DFT results

Calculations on Mo at an interstitial site in cubic scandium oxide (Ia-3) with DD-RSH-CAM yield a distance from the Mo atom to its nearest neighbour, O (charge +6) of 1.85 Å, a distance from the Mo atom to its nearest neighbour, O (charge +5) of 1.84 Å, a distance from the Mo atom to its nearest neighbour, O (charge +4) of 1.94 Å, a distance from the Mo atom to its nearest neighbour, O (charge +3) of 2.07 Å, a distance from the Mo atom to its nearest neighbour, O (charge +2) of 2.11 Å and a distance from the Mo atom to its nearest neighbour, O (charge +1) of 2.16 Å. With DD-RSH-CAM, we obtain for Mo on Si's site in ZrSiO4 (I41/amd) a distance from the Mo atom to its nearest neighbour, O (charge +2) of 1.72 Å, a displacement of the Mo atom from the lattice site (charge +2) of 0.00 Å, a distance from the Mo atom to its nearest neighbour, O (charge +1) of 1.78 Å, a displacement of the Mo atom from the lattice site (charge +1) of 0.00 Å, a distance from the Mo atom to its nearest neighbour, O (charge 0) of 1.84 Å and a displacement of the Mo atom from the lattice site (charge 0) of 0.00 Å.